Computed values

crystal; symmetry; theory; result
ZnMn2Cl6; C2/c; r²SCAN+U+rVV10; "avg. Bader charge (Zn) 1.19 e; avg. Bader charge (Mn) 1.45 e; avg. Bader charge (Cl) -0.68 e"
CsTe2Se; P-1; r²SCAN+rVV10; "avg. Bader charge (Cs) 0.79 e; avg. Bader charge (Te) -0.10 e; avg. Bader charge (Se) -0.58 e"
YAlB4; Pbam; r2SCAN; "avg. Bader charge (Y) 1.71 e; avg. Bader charge (Al) 2.16 e; avg. Bader charge (B) -0.97 e"
TiO2(B); C2/m; r2SCAN; "avg. Bader charge (Ti) 2.35 e; avg. Bader charge (O) -1.18 e"
ScPdAl2; Cmcm; r2SCAN; "avg. Bader charge (Sc) 1.55 e; avg. Bader charge (Pd) -3.33 e; avg. Bader charge (Al) 0.89 e"
La5Mg; R32; r2SCAN; "avg. Bader charge (La) 0.08 e; avg. Bader charge (Mg) -0.42 e"
La6PdTe5; C2/m; r²SCAN+rVV10; "avg. Bader charge (La) 1.51 e; avg. Bader charge (Pd) -1.98 e; avg. Bader charge (Te) -1.42 e"
MgNi4P3; P4/mmm; r2SCAN; "avg. Bader charge (Mg) 1.68 e; avg. Bader charge (Ni) 0.05 e; avg. Bader charge (P) -0.63 e"
Li2OsO4; P-1; r2SCAN; "avg. Bader charge (Li) 0.90 e; avg. Bader charge (Os) 2.53 e; avg. Bader charge (O) -1.08 e"
Sc8CAs3S3; R-3m; r2SCAN; "avg. Bader charge (Sc) 1.60 e; avg. Bader charge (C) -2.30 e; avg. Bader charge (As) -1.86 e; avg. Bader charge (S) -1.64 e"
Y2Cu(SO4)2(TeO3)2; P-1; r2SCAN; "avg. Bader charge (Y) 2.35 e; avg. Bader charge (Cu) 1.25 e; avg. Bader charge (Te) 2.43 e; avg. Bader charge (S) 4.09 e; avg. Bader charge (O) -1.36 e"
Sb2AsTe; R-3m; r²SCAN+rVV10; "avg. Bader charge (Sb) 0.37 e; avg. Bader charge (As) -0.45 e; avg. Bader charge (Te) -0.30 e"
Tl2CaTa2O7; C2/m; r²SCAN+rVV10; "avg. Bader charge (Tl) 0.75 e; avg. Bader charge (Ca) 1.65 e; avg. Bader charge (Ta) 3.02 e; avg. Bader charge (O) -1.31 e"
LaPdAuSn; P63mc; r2SCAN; "avg. Bader charge (La) 1.64 e; avg. Bader charge (Pd) -0.75 e; avg. Bader charge (Au) -1.00 e; avg. Bader charge (Sn) 0.11 e"
MgPtAu2; P4/mmm; r2SCAN; "avg. Bader charge (Mg) 1.65 e; avg. Bader charge (Pt) -0.68 e; avg. Bader charge (Au) -0.49 e"
antiperovskite Ca3SbN; -; r2SCAN; "avg. Bader charge (Ca) 1.39 e; avg. Bader charge (Sb) -2.12 e; avg. Bader charge (N) -2.06 e"
Ca3Pt8Ag; R3m; r2SCAN; "avg. Bader charge (Ca) 1.44 e; avg. Bader charge (Pt) -0.56 e; avg. Bader charge (Ag) 0.21 e"
Ba4Nb2TeO12; R3m; r2SCAN; "avg. Bader charge (Ba) 1.62 e; avg. Bader charge (Nb) 2.77 e; avg. Bader charge (Te) 3.36 e; avg. Bader charge (O) -1.28 e"
La5Bi2Sb2; Cmce; r²SCAN+rVV10; "avg. Bader charge (La) 1.34 e; avg. Bader charge (Bi) -1.67 e; avg. Bader charge (Sb) -1.68 e"
CsDyMnCl6; P312; r²SCAN+U+rVV10; "avg. Bader charge (Cs) 0.90 e; avg. Bader charge (Dy) 2.13 e; avg. Bader charge (Mn) 1.46 e; avg. Bader charge (Cl) -0.75 e"
Cr3NiIr4; I4/mmm; r2SCAN; "avg. Bader charge (Cr) 0.99 e; avg. Bader charge (Ni) 0.14 e; avg. Bader charge (Ir) -0.78 e"
In2VTe4; P-3m1; r²SCAN+rVV10; "avg. Bader charge (In) 0.79 e; avg. Bader charge (V) 1.09 e; avg. Bader charge (Te) -0.67 e"
leonardsenite (MgAlF5·2H2O); -; r2SCAN; "avg. Bader charge (Mg) 1.80 e; avg. Bader charge (Al) 2.65 e; avg. Bader charge (O) -1.28 e; avg. Bader charge (H) 0.64 e; avg. Bader charge (F) -0.89 e"
C10H11ClN3O4P; P-1; r²SCAN+rVV10; "avg. Bader charge (C) 0.26 e; avg. Bader charge (H) 0.13 e; avg. Bader charge (P) 3.80 e; avg. Bader charge (O) -1.37 e; avg. Bader charge (N) -0.70 e; avg. Bader charge (Cl) -0.25 e"